Calculated properties

| formula | space group | functional | result | measured |
|---|---|---|---|---|
| ordered CuGa0.75Al0.25Te2 | P-4, #81 | r2SCAN+rVV10 | density 5.81 g/cm³; energy above competing phases 0 meV/atom; cohesive energy 3.41 eV/atom | - |
| magnesite (magnesium carbonate) | R-3c, #167 | r2SCAN | density 3.02 g/cm³; energy above competing phases -150 meV/atom; cohesive energy 5.78 eV/atom | density = 3.009 g/cm³ (magnesite, calculated density), cohesive energy = 2707.7 kJ/mol (enthalpy of atomisation at 298 K) |
| La3SmInSbAs3 | P4/nmm, #129 | r2SCAN | density 6.36 g/cm³; energy above competing phases 31 meV/atom; states at Fermi level 0.17 per eV per atom | - |
| KCu3O4 | P4/mmm, #123 | r2SCAN+U | density 4.23 g/cm³; energy above competing phases 42 meV/atom | - |
| Y16CuGa15O48 | P-1, #2 | r2SCANh | density 6.30 g/cm³; energy above competing phases 33 meV/atom | - |
| Bi6MoO9Cl6 | C2/m, #12 | r2SCAN+D4 | density 7.18 g/cm³; energy above competing phases 32 meV/atom | - |
| Nb2GaN | Cmcm | r2SCAN | density 8.18 g/cm³; cohesive energy 5.89 eV/atom; states at Fermi level 0.377 per eV per atom | - |
| Ni4B2P | Pnma, #62 | r2SCAN | density 7.41 g/cm³; energy above competing phases 86 meV/atom; cohesive energy 5.20 eV/atom; states at Fermi level 0.45 per eV per atom | - |
| La2YMgO5Cl | Pcca, #54 | r2SCAN+rVV10 | density 5.50 g/cm³; energy above competing phases 123 meV/atom; cohesive energy 6.49 eV/atom | - |
| CsAs2S3 | Pmmn | r2SCAN+rVV10 | density 3.39 g/cm³; energy above competing phases 20 meV/atom; cohesive energy 3.28 eV/atom | - |
| PbSi2O6 | P-31m | r2SCAN+rVV10 | density 6.88 g/cm³; energy above competing phases 34 meV/atom; cohesive energy 5.66 eV/atom | - |
| bismuth sulfoiodide (BiSI) | P-3m1, #164 | r2SCAN+rVV10 | density 6.23 g/cm³; energy above competing phases 43 meV/atom; cohesive energy 2.79 eV/atom | BiSI (Pnma): density = 6.87 g/cm³ (298 K, X-ray) |
| Cs2AgCl3 | Pnma, #62 | r2SCAN+rVV10 | density 3.95 g/cm³; energy above competing phases 6 meV/atom; cohesive energy 3.21 eV/atom | - |
| KLiMnAs2O6 | P2_1, #4 | r2SCAN+U | density 3.25 g/cm³; energy above competing phases 48 meV/atom | - |
| B20 cobalt monosilicide | - | r2SCAN | density 6.87 g/cm³; energy above competing phases -104 meV/atom; cohesive energy 5.16 eV/atom; states at Fermi level 0.14 per eV per atom | density = 6.5 g/cm³ (B20) |
| full-Heusler Mn2TiSi | - | r2SCAN | density 6.49 g/cm³; energy above competing phases 90 meV/atom; cohesive energy 4.36 eV/atom; states at Fermi level 0.64 per eV per atom | - |